Calculated properties

With r2SCAN, we obtain for an O atom (bonded to 2 In and 1 Ga at 1.85 to 2.19 Å) (the lower in coupling of 2 such) in amorphous InGaZnO4 (defect-free, quenched sample 1) (remark: such values missed their lab check; a learned potential made the glass) a ¹⁷O C_Q of 4.11 MHz and a quadrupolar asymmetry of 0.70.